Computed values

amorphous Hf2Si2O5N2, reaction Si-O + NH3 → Si-NH2 + H-O of one molecule with one Si-O bond, at one 1.65 Å bond picked as typical, with the attacked Si bonded to 2 O and 2 N, and the leaving O to 1 Si and 2 Hf at angles of 85° and 133° to the bond; transition-state theory on r2SCAN+rVV10 (remark: not checked against measurements; a learned potential made the glass; other bonds change too; the search is unsure in glasses with a metal; the highest of 2 saddles; includes a lasting rearrangement of the glass; a higher saddle may lie on the way; no tunnelling or back reaction); decadic logarithm of the rate in s⁻¹, normalised per bond, with the dissolved molecules in equilibrium with 1 bar of gas at 400 °C: -18.2; decadic logarithm of the rate in s⁻¹, normalised per bond, with the dissolved molecules in equilibrium with 1 bar of gas at 900 °C: -8.3
non-crystalline LaAlO3, reaction Al-O + H2 → Al-H + H-O of one molecule with one Al-O bond, for cleavage of one typical Al–O bond of length 1.76 Å, Al center bound to 4 O, departing O bound to 2 Al and 1 La, angles at O of 113° and 125° to the bond; transition-state theory on r2SCAN+rVV10 (remark: not checked against measurements; a learned potential made the glass; other bonds change too; may be several orders of magnitude too high; the search is unsure in glasses with a metal; the attacked bond doesn't fully break; no tunnelling or back reaction); decadic logarithm of the rate in s⁻¹, normalised per bond, with the dissolved molecules in equilibrium with 1 bar of gas at 25 °C: -32.0
non-crystalline SnO2, reaction Sn-O + NH3 → Sn-NH2 + H-O of one molecule with one Sn-O bond, for one representative 2.07 Å Sn–O bond, attacked Sn coordinated by 5 O, leaving O by 3 Sn, at 113° and 128° to the breaking bond; transition-state theory on r2SCAN+rVV10 (remark: not checked against measurements; a learned potential made the glass; other bonds change too; the search is unsure in glasses with a metal; the attacked bond doesn't fully break; includes a lasting rearrangement of the glass; no tunnelling or back reaction); decadic logarithm of the rate in s⁻¹, normalised per bond, with the dissolved molecules in equilibrium with 1 bar of gas at 400 °C: -18.3; decadic logarithm of the rate in s⁻¹, normalised per bond, with the dissolved molecules in equilibrium with 1 bar of gas at 900 °C: -8.5
non-crystalline Nb2O5, reaction Nb-O + NH3 → Nb-NH2 + H-O of one molecule with one Nb-O bond, scission of a representative 2 Å bond, with 6 O around the attacked niobium and 2 Nb subtending 148° at the leaving oxygen; transition-state theory on r2SCAN+rVV10 (remark: not checked against measurements; a learned potential made the glass; other bonds change too; the search is unsure in glasses with a metal; the attacked bond doesn't fully break; no tunnelling or back reaction); decadic logarithm of the rate in s⁻¹, normalised per bond, with the dissolved molecules in equilibrium with 1 bar of gas at 400 °C: -6.3; decadic logarithm of the rate in s⁻¹, normalised per bond, with the dissolved molecules in equilibrium with 1 bar of gas at 900 °C: -1.7
non-crystalline TiO2, reaction Ti-O + CH3OH → Ti-OCH3 + H-O of one molecule with one Ti-O bond, one bond selected for low E_product, r = 1.93 Å, θ(Ti–O–Ti) = 155°, nearest neighbors of attacked Ti: 5 O, of leaving O: 2 Ti; transition-state theory on r2SCAN+rVV10 (remark: not checked against measurements; a learned potential made the glass; other bonds change too; the search is unsure in glasses with a metal; the attacked bond doesn't fully break; includes a lasting rearrangement of the glass; no tunnelling or back reaction); decadic logarithm of the rate in s⁻¹, normalised per bond, with the dissolved molecules in equilibrium with 1 bar of gas at 400 °C: -4.1; decadic logarithm of the rate in s⁻¹, normalised per bond, with the dissolved molecules in equilibrium with 1 bar of gas at 900 °C: -0.8